Calculated properties

Calculations on CsYCdBr6 [P312] with PET-OMAD-S+D3(BJ) (machine-learned potential) (remark: doubtful: it relaxed to a cell whose proportions differ from the given one's by over 8%) yield a volume of 35.8 Å^3/atom.
Calculations on AlSnS2 [R-3m] with r2SCAN yield a lattice parameter along the a axis of 3.474 Å, a unit-cell edge length c of 24.30 Å, a theoretical density of 4.114 g/cm3 and a mean nearest-neighbor separation of 2.481 Å.
With SevenNet-l3i5 (machine-learned potential), we obtain for Ba2PtAu [Amm2] (at 3 GPa) (remark: without LO-TO splitting) a highest Γ-point phonon frequency of 100 cm-1.
Calculations on PbZrO3 [R-3c] with DD-r2SCANH yield a calculated energy gap of 4.38 eV.
Calculations on TiPb2O6 [P-31m] with PBEsol yield a volume of 12.3 Å^3/atom.
Calculations on Au2AgZn [P4mm] with WC yield a calculated energy gap of 0.00 eV.
Calculations on V2RhC [P63/mmc] with MACE-MPA-0 (machine-learned potential) (remark: without LO-TO splitting) yield a highest Γ-point phonon frequency of 537 cm-1.
Calculations on Ba2HfZrO6 [P4/mmm] (-2.4% biaxial strain in the (001) plane, other dimensions held) with r2SCAN yield a mean nearest-neighbor separation of 2.217 Å, a shortest Zr nearest-neighbour distance of 2.054 Å and a longest Zr–neighbour distance in the first coordination sphere of 2.092 Å.